Formula, Symmetry, measured, Functional, Remark, Formation energy [eV/atom]
SrCaNCl, P-3m1, -, DFT (r2SCAN), -, -1.73
LuAlCl₆, C2, -, PET-OMat-S+D3(BJ) (machine-learned potential), -, -2.19
Na2InGaSe4, I-42m, -, PET-MAD-S 1.6 (machine-learned potential), -, -0.97
SrMg₅N₂Sb₂, I4/mmm, -, DFT (PBEsol), -, -0.69
Ca₅SSe₄, Immm, -, DFT (PBEsol), -, -2.08
Hf3TaTi6Ir2, R3m, -, vdW-DF3-opt2, -, -0.42
RbNa₄CuO₂Se, P4/mmm, -, DFT (LDA), -, -1.15
Nb₃S₅Se, P3m1, -, DFT (LDA), doubtful: it includes the strain energy of another functional's geometry, -1.13
CuAu-type CuInSe₂, -, "CuInSe2 (I-42d): formation enthalpy = -200 kJ/mol, or -0.52 eV/atom", DFT (LDA), doubtful: it includes the strain energy of another functional's geometry, -0.39
Hf₂PtSe₆, P-3m1, -, SCAN, doubtful: it includes the strain energy of another functional's geometry, -1.16
Ti2Si, I4/mcm, -, MS1, -, -0.63
SnTaNbO₆, Cm, -, DFT (PBEsol), -, -2.44
Nb₂WMo₄, R3m, -, SevenNet-l3i5 (machine-learned potential), -, -0.09
Ir₂CuAl₄, R-3m, -, DFT (LDA), doubtful: it includes the strain energy of another functional's geometry, -0.71
YAu₄CuGa₂, P4/mmm, -, AM05, doubtful: it includes the strain energy of another functional's geometry, -0.36
AuCu₅, P-62m, -, DFT (r2SCAN), -, 0.00
B3Al2P4As, R3m, -, AM05, doubtful: it includes the strain energy of another functional's geometry, -0.13
ZnAl₂Te₄, P-42m, -, DFT (r2SCAN), -, -0.57
Hg3ZnSeS2Te, Cm, -, optPBE-vdW, -, -0.25
Ge₂S₃Te, P3m1, -, hybrid DFT (HSE06), doubtful: it includes the strain energy of another functional's geometry, -0.05
BaBeGeO4, Cm, -, SevenNet-0+D3(BJ) (machine-learned potential), -, -2.51
TaGa₂Al₃, P-4m2, -, DFT (PBEsol), -, -0.12
Cu₃Ga, Fm-3m, -, DFT (PBEsol), -, -0.10
Ni₂AuCu, Cmmm, -, hybrid DFT (HSE06), doubtful, -0.05
LiLuNiSn, F-43m, -, SevenNet-l3i5 (machine-learned potential), -, -0.59
Li3BiSe4, Cmmm, -, DFT (LDA), -, -0.75
Ti₃Te₂, I4/mmm, -, optPBE-vdW, -, -0.54
Ag₂PbTe₃, Imm2, -, DFT (PBEsol), -, -0.01
RbIrS2, R-3m, -, WC, -, -0.75
NaMgIrH6, F-43m, -, DFT (PBEsol), -, -0.42
YScSb2, R-3m, -, DFT (PBEsol), -, -1.09
Ag₂TaNb₅O₁₆, P1, -, DFT (LDA), doubtful: it includes the strain energy of another functional's geometry, -2.73